Computed values

Formula & System & Theory & Remark & Electronic reaction energy [eV] & Reaction free energy with each gas at 1 bar (200 °C) [eV] & Reaction free energy with each gas at 1 bar (300 °C) [eV] & Reaction free energy with each gas at 1 bar (400 °C) [eV] \\
\hline
reaction Rh(EtCp)(chd)(g) + 2 HCHO(g) → Rh(s) + C6H6(g) + 7/2 C2H2(g) + 2 CO(g) + 4 H2(g) & chd: 1,3-cyclohexadiene & rev-vdW-DF2 & this method missed its lab check, putting depositions too far uphill & 9.24 & 2.93 & 1.84 & 0.74 \\
reaction Mo(N(CH3)2)4(g) + 4 H2(g) → Mo(s) + 2 N2(g) + 8 CH4(g) & - & optB88-vdW//rev-vdW-DF2 & this method missed its lab check, putting depositions too far uphill & -5.74 & -9.19 & -9.93 & -10.65 \\
reaction of gaseous TiCl$_{4}$ with 2 Si$_{2}$H$_{6}$(g) to give solid TiSi$_{2}$, 2 SiCl$_{2}$(g) and 6 H$_{2}$(g) & - & optB88-vdW//rev-vdW-DF2 & this method missed its lab check, putting depositions too far uphill & 2.61 & -0.38 & -0.94 & -1.50 \\
reaction RuOF4(g) + 2 H2O(g) → Ru(s) + 3/2 O2(g) + 4 HF(g) & - & r²SCAN+rVV10//rev-vdW-DF2 & this method missed its lab check, putting depositions too far uphill & 2.58 & 0.85 & 0.52 & 0.19 \\
reaction 4 RuSi(s) + Si2H6(g) → 2 Ru2Si3(s) + 3 H2(g) & - & r²SCAN+rVV10//rev-vdW-DF2 & not checked against measurements & -1.47 & -2.40 & -2.57 & -2.75 \\
the reaction TiBr4(g) + 7/3 Al(CH3)3(g) + 7/2 H2(g) → TiAl(s) + 4/3 AlBr3(g) + 7 CH4(g) & - & rev-vdW-DF2 & this method missed its lab check, putting depositions too far uphill & -4.62 & -4.30 & -4.35 & -4.38 \\
reaction Ni(CH2CHCH2)Cp(g) + 4 SiH3Cl(g) → NiSi2(s) + CpH(g) + CH3CHCH2(g) + 2 SiCl2(g) + 5 H2(g) & - & r²SCAN+rVV10//rev-vdW-DF2 & this method missed its lab check, putting depositions too far uphill & 0.92 & -1.56 & -2.05 & -2.54 \\
the reaction MoF5(g) + 13/12 Si3H8(g) → MoSi2(s) + 5/4 SiF4(g) + 13/3 H2(g) & - & rev-vdW-DF2 & this method missed its lab check, putting depositions too far uphill & -7.80 & -9.20 & -9.46 & -9.72 \\
reaction 3 Ir(EtCp)(cod)(g) + 5 SiH2I2(g) → Ir3Si5(s) + 3 cyclo[C(CHCH3)CHCHCHCH](g) + 3 CHCCCH(g) + 6 C2H2(g) + 31/2 H2(g) + 10 I(g) & cod: 1,5-cyclooctadiene & RPBE//rev-vdW-DF2 & this method missed its lab check, putting depositions too far uphill & 39.96 & 17.16 & 13.10 & 9.00 \\
reaction Ta((CH3)3CN)(N(CH3)2)3(g) + 2 SiH3CH3(g) → TaSi2(s) + CH3C(CH2)CH3(g) + 1/3 CH3CHCH2(g) + 3 CH3NCH2(g) + HCN(g) + 13/2 H2(g) & - & RPBE//rev-vdW-DF2 & this method missed its lab check, putting depositions too far uphill & 5.93 & -0.79 & -1.96 & -3.13 \\
reaction Nb(N(CH3)2)5(g) + 2 SiH3N(CH3)2(g) → NbSi2(s) + 7 CH3NCH2(g) + 13/2 H2(g) & - & optB88-vdW//rev-vdW-DF2 & this method missed its lab check, putting depositions too far uphill & 8.06 & -0.27 & -1.72 & -3.19 \\
reaction Rh(CH2CHCH2)3(g) + AlI3(g) + 3/2 H2(g) → RhAl(s) + 3 CH3CHCH2(g) + 3/2 I2(g) & - & RPBE//rev-vdW-DF2 & this method missed its lab check, putting depositions too far uphill & -1.72 & -2.55 & -2.77 & -2.97 \\
the reaction 6 AlH3(N(CH3)3)(g) + 1/2 [ScBr3]2(g) → Al3Sc(s) + 3 AlBr(g) + 6 N(CH3)3(g) + 9 H2(g) & - & optB88-vdW//rev-vdW-DF2 & this method missed its lab check, putting depositions too far uphill & 5.57 & -1.75 & -3.16 & -4.59 \\
the reaction Ir(C2H4)2Cp(g) + 9 (CH3)2NNH2(g) → Ir(s) + 9 CH3NCH2(g) + 9 HCN(g) + 31/2 H2(g) & - & r²SCAN+rVV10//rev-vdW-DF2 & this method missed its lab check, putting depositions too far uphill & 17.99 & -2.64 & -6.02 & -9.45 \\
reaction Ni(dmap)2(g) + 1/3 Si3H8(g) → NiSi(s) + 2 CH3N(CH3)CH2C(CH3)O(g) + 7/3 H2(g) & dmap: 1-dimethylamino-2-propoxide & r²SCAN+rVV10//rev-vdW-DF2 & this method missed its lab check, putting depositions too far uphill & 0.18 & -2.53 & -3.02 & -3.51 \\
reaction Al(CH3)2Cl(g) → 1/6 Al4C3(s) + 1/3 AlCl3(s) + 3/2 CH4(g) & - & optB88-vdW//rev-vdW-DF2 & this method missed its lab check, putting depositions too far uphill & -1.30 & -1.15 & -1.12 & -1.08 \\
reaction 2 RuCl4(g) + 7/2 Si2H6(g) → Ru2Si3(s) + 4 SiCl2(g) + 21/2 H2(g) & - & optB88-vdW//rev-vdW-DF2 & this method missed its lab check, putting depositions too far uphill & -7.84 & -13.16 & -14.15 & -15.15 \\
reaction Ti(CH3)Cl3(g) + 13/2 [AlH(CH3)2]2(g) → Al3Ti(s) + 7 Al(CH3)3(g) + 3 Al(CH3)2Cl(g) + 13/2 H2(g) & - & optB88-vdW//rev-vdW-DF2 & this method missed its lab check, putting depositions too far uphill & 3.37 & -3.17 & -4.42 & -5.68 \\
reaction 3 Ir(acac)(CO)2(g) + SiHCl3(g) + H2(g) → Ir3Si(s) + 3 CH3C(O)CHCCH2(g) + 3/2 CO2(g) + 9/2 CO(g) + 3 HCl(g) + 3/2 H2O(g) & acac: acetylacetonate & rev-vdW-DF2 & this method missed its lab check, putting depositions too far uphill & 8.75 & 1.75 & 0.43 & -0.88 \\
the reaction 4 IrSi(s) + SiH4(g) → Ir4Si5(s) + 2 H2(g) & - & RPBE//rev-vdW-DF2 & not checked against measurements & -0.53 & -0.94 & -1.02 & -1.10 \\